Simulation summary

## gas-phase dissociation SeMe(tBu) → Se(tBu) + CH3
CCSD(T)//ωB97X-D3(BJ) results
remark: not checked against measurements
bond dissociation energy at 0 K: 2.65 eV

## one added water molecule (whole or as two hydroxyls) in amorphous InGaZnO4 of low density (5.53 g/cm³), Fermi level at the conduction band minimum, against water vapour
HISS results
remark: a learned potential made the glass; not checked against measurements, and a related check on crystals missed; without dispersion
standard deviation over sites beside voids of the formation energy (charge 0, as two hydroxyls): 0.46 eV

## parallel bilayer of H-WTe2 on PtS2 in AbC CaC stacking, stacking listed bottom to top, anions in uppercase, layers strained to a common in-plane lattice constant
rev-vdW-DF2 results
remark: not checked against measurements; sensitive to the choice of valence shells
energy relative to AbC AbA stacking: 82.55 meV per unit cell
interlayer spacing between the facing atomic planes: 3.844 Å

## cubic Y2O3 (Ia-3), Ca on Y's site next to Hf on Y's site, charge +1, spin 1/2, on the Y site with 6 O at a mean 2.28 Å and the Y site with 6 O at a mean 2.28 Å, about C1 symmetry, nucleus: Hf with 6 O at 2.06 to 2.21 Å, part of the defect, 5.6 Å from the atom with the most spin
r2SCAN on HSE06 geometries results
remark: the isotropic part lacks core polarization
isotropic ¹⁷⁷Hf hyperfine coupling a: -0.21 MHz
axial ¹⁷⁷Hf hyperfine coupling b (A∥ = a + 2b): 0.01 MHz

## Si-Si bond cleavage in SiH2(SiH3)-SiH3 (a cluster model of silicon) by F⁻ in aqueous solution, 6 added explicit waters, c(etchant) = 1 mol/L, along the associative path
r2SCAN-D4/SMD//B3LYP-D4 results
remark: this method missed its lab check; the change with temperature is unreliable
log10 of the Eyring rate per bond in s⁻¹ (80 °C, 1 mol/L of etchant): -4.7

## an adlayer of Cp on Al-terminated NiAl(100), 1.0 nm² cell
rev-vdW-DF2 results
remark: a forced packing, past saturation
work function (5.0 per nm²): 3.70 eV
mean Bader charge per adsorbate (5.0 per nm²): -1.03 e
work function (6.0 per nm²): 3.44 eV
mean Bader charge per adsorbate (6.0 per nm²): -0.79 e

## hydroxylated monoclinic ZrO2(-111), with 2.3 terminal OH, 2.3 bridging OH and 2.3 H2O per nm², reaction O-H* + Hf(NEtMe)4 → O-Hf(NEtMe)3* + HNEtMe (first ligand exchange), 1.33 nm² cell
RPBE//r2SCAN+rVV10 results
remark: r2SCAN+rVV10 missed its lab check on barriers; a higher saddle may lie on the way; the path ends above the lowest product, and the step's own rise may be far lower; the saddle covers only a later part of the step
overall barrier (largest rise from any state to a later one, desorption included): 1.10 eV

## near-interface O vacancy in HfO2/GaN(0001), HfO2/GaN interface #2 (N-polar, (000-1)), 1.5 Å on the amorphous HfO2 side, bonded to 3 Hf
TASK results
remark: one site in one model; one charge is only metastable; the glass itself may hold the carrier; a nearby site is lower; a lower state of another sort isn't counted; the defect moves or rebonds away from this site; a lower structure may be missing; the same calculation in HSE06 missed its lab check
transition level above valence band of GaN (+2/+1): -0.45 eV

## amorphous Ga-Zn oxide (Ga:Zn = 1:5), O atom (bonded to 1 Ga and 2 Zn at 1.84 to 1.96 Å) (the higher in coupling of 2 such), defect-free, quenched sample 4
LAK on r2SCAN geometries results
remark: such values missed their lab check; a learned potential made the glass
quadrupole coupling C_Q of ¹⁷O: 5.29 MHz

## monoclinic Ga2O3, beryllium-zirconium pair (BeGa–ZrGa), charge +1, spin 1/2, on the Ga site with 4 O at a mean 1.84 Å and the Ga site with 6 O at a mean 2.00 Å, about C1 symmetry, nucleus: Ga with 6 O at 1.91 to 2.11 Å, 2.11 Å from the atom with the most spin
DD-PBE0 on HSE06 geometries results
quadrupole coupling eQVzz/h of ⁶⁹Ga: 23.4 MHz
net spin on the atom (in its Voronoi cell): -0.006 electrons

## Si(100)-(2×1), with one NH2 and one H on each dimer, and every NH2 on the same side of the row, band of the rock of NH2 bonded to Si (3 modes per cell) at the reacting site after the step N-H* + MoO2Cl2 → N-MoO2Cl* + HCl, 1.2 nm² cell
DFT-PBEsol results
remark: not checked against measurements; the product may have lower forms; rough, from few k-points
infrared intensity (per cell, summed over both in-plane directions): 190 km/mol

## AB-type thermal ALD of CoSi2 (A = Co(TMEDA)Cl2, B = Si2H6) on the Co,Si-terminated CoSi2(110) surface, doses: 10 Pa for 2 s then 100 Pa for 10 s, with 5 s purges, tmeda: tetramethylethylenediamine
a mean-field microkinetic model on optB88-vdW//rev-vdW-DF2 (worse than guessing on published processes) results
remark: this model missed its lab check; growth from the precursor alone may be false; the model has no sink for the precursor's carbon, so any that stays limits growth; some by-products' volatility is assumed; saturation is unsure, as dense layers rebuild the surface; self-limited growth, with solid C favoured; the amount may depend on the film's assumed reach
net Co growth per cycle (200 °C): 14 atoms/nm²
net Si growth per cycle (200 °C): 29 atoms/nm²
net Co growth per cycle (300 °C): 24 atoms/nm²
net Si growth per cycle (300 °C): 47 atoms/nm²
net Co growth per cycle (400 °C): 24 atoms/nm²
net Si growth per cycle (400 °C): 47 atoms/nm²

## antipolar orthorhombic (Pbca) Hf0.5Zr0.5O2 with Be on 3.12% of the cation sites and compensating vacancies on 1.56% of the O sites, clamped to the polar phase's (001) plane at -2% biaxial strain, in its own lowest orientation, one quasi-random Zr16Hf15BeO63 cell
r2SCAN+rVV10 results
remark: not checked against measurements
shortest edge of the pseudocubic cell: 4.937 Å
middle edge of the pseudocubic cell: 5.139 Å
longest edge of the pseudocubic cell: 5.253 Å

## the reaction acac* + CH3OH* → Hacac* + CH3O* on Rh(100), Hacac: acetylacetone (enol), acac: acetylacetonate
harmonic transition-state theory on r2SCAN+rVV10//rev-vdW-DF2 results
remark: the same calculation in rev-vdW-DF2 missed its lab check on barriers; close to its periodic image, so may depend on the cell's size; a lower minimum lies just before the saddle
log10 of the forward rate constant in s⁻¹ (200 °C, per site at unit coverages): 12.0
log10 of the forward rate constant in s⁻¹ (300 °C, per site at unit coverages): 11.8
log10 of the forward rate constant in s⁻¹ (400 °C, per site at unit coverages): 11.6

## Mn at the Σ9 (221)[1-10] symmetric tilt grain boundary in bcc Mo, substitutional at Mo site, 3.36 solute atoms/nm²
LDA + Landauer transport results
remark: the same calculation in r2SCAN missed its lab check on pure metals' clean boundaries; the functionals differ widely on the added resistance; what a magnetic solute adds depends strongly on the functional; the functionals differ on the solute's moment; may not be converged; its magnetic state is unsure
specific resistance of one spin channel alone (spin up): 1.49 fΩ m²
specific resistance of one spin channel alone (spin down): 1.49 fΩ m²

## unsaturated bond on a Ga atom bonded to three N atoms, close to the interface of SiO2 on the polar faces of Al0.25Ga0.75N, 0.6 Å into the Al0.25Ga0.75N from interface 1, the metal face, (0001), of Al0.25Ga0.75N against SiO2, total charge 0, reaction: among the atoms of Ga• + H2O, a step that breaks Ga-O and O-H and forms Al-O, Ga-H, Ga-O and Ga-O
DFT (r2SCAN) results
remark: one path at one site in one model; may include a change elsewhere in the stack; the products have a lower arrangement; not checked against measurements
energy of the final state relative to the neutral dangling bond alone and H2O in the gas: 0.04 eV